Calculated properties

## ZrCo2As2 (I4/mmm), on the lattice of ZrCo2P2
LDA results
net magnetization: 0.2 μ_B/atom

## Sr2MnSnO6 (#87), -1.2% isotropic strain within the (001) plane
DD-r2SCANH results
net magnetization: 0.3 μ_B/atom

## Cd3Pt6CoNi2 (#12)
PBEsol results
net magnetization: 0.3 μ_B/atom

## Mg2NiPd (#225), cell parameters taken from Mg2NiCu
PBEsol results
net magnetization: 0.0 μ_B/atom

## Ra2LaRuO6 (#225)
r2SCAN results
remark: not the ground state
net magnetization: 0.3 μ_B/atom

## VZr2S3Se3 (#156)
rVV10+SOC results
net magnetization: 0.1 μ_B/atom

## cobalt(II) telluride (#194), cell parameters taken from CrTe
LDA results
net magnetization: 0.5 μ_B/atom

## PbRuF6 (R-3), on the lattice of PbMnF6
r2SCAN results
net magnetization: 0.2 μ_B/atom

## FeN2 (Pnnm), on the lattice of RuN2
PBEsol results
net magnetization: 0.5 μ_B/atom

## RuTiAl (I4mm), +4.5% shear strain between [110] and [001]
LAK results
net magnetization: 0.3 μ_B/atom

## BaMn2BiAs (I4mm)
WC results
remark: not the ground state
net magnetization: 0.9 μ_B/atom

## V3GaO8 (#8), uniaxial strain ∥ [010]: -3.6%, transverse dimensions constant
r2SCANh results
net magnetization: 0.2 μ_B/atom

## ReFeCo (P3m1)
r2SCAN+SOC results
net magnetization: 1.4 μ_B/atom

## Sr2MoH2 (Fmmm)
PBEsol results
net magnetization: 0.8 μ_B/atom

## tetragonal Heusler FeRh2Sb
r2SCAN results
net magnetization: 0.9 μ_B/atom
measured: FeRh2Sb (phase not stated): saturation moment per atom 0.7 μB (77 K, in 7 kOe)

## CoPdAg2In (#156), +2.4% biaxial strain parallel to (0001), zero out-of-plane strain
r2SCAN+rVV10 results
net magnetization: 0.4 μ_B/atom